DFT results

Compound, Symmetry, Functional, Lightness (L*), a* value, CIE 1976 b* coordinate, Metric chroma C*ab
Sr3Sn2Si2, "Immm, no. 71", DFT (r2SCAN), 64, 1, -12, 12
Ag6RhF8, "R-3m, no. 166", DFT (r2SCAN), 43, 3, 0.00, 3
SrCaY2S4, "P2/m, no. 10", DFT (r2SCAN), 51, 42, 42, 59
HfSiS, "P4/nmm, no. 129", DFT (r2SCAN), 71, -1, 2, 2
Ti6MoIr5, "Cmmm, no. 65", DFT (r2SCAN), 81, -3, 2, 3
Ba2Pd4In3Sn, "P-4m2, no. 115", DFT (r2SCAN), 86, -5, 23, 24
SrPdAuGa2, "I-4m2, no. 119", DFT (r2SCAN), 87, -4, 13, 13
Ca2AcSnN, "P4/mmm, no. 123", r2SCAN+rVV10, 67, -1, -3, 3
Ca3Ta3WN8, R-3m, DFT (r2SCAN), 58, -8, -9, 12
Ag2AlTeSe4, P1, r2SCAN+rVV10, 65, -4, -1, 4
Ho3Cu4Sn4, C2/m, DFT (r2SCAN), 75, -2, -2, 2
CaLaNi, "Cmcm, no. 63", DFT (r2SCAN), 79, 3, 4, 5